| Formula | Symmetry | System | Functional | Result |
|---|---|---|---|---|
| Cu2CdGeSTe3 | Cm | (010) surface, 12.7 Å film | r2SCAN | surface energy σ 0.46 J/m² |
| Ti4C2SSe | P-6m2 | (11-20) surface, 8.0 Å film | r2SCAN | mean nearest-neighbor separation 2.181 Å; vertical distance between the film's topmost and bottommost nuclei 7.720 Å; separation of the closest pair of atoms 2.047 Å |
| Mg2Ni3In3 | P63/mcm | substitutional Cd on the In site (Cd_In), 1 in 12 | BLYP | DOS within ~0.4 eV of EF 0.413 states/eV per atom |
| hexagonal LaH3O3 | - | (0001) surface, 7.6 Å film | PBEsol | surface energy σ 0.58 J/m² |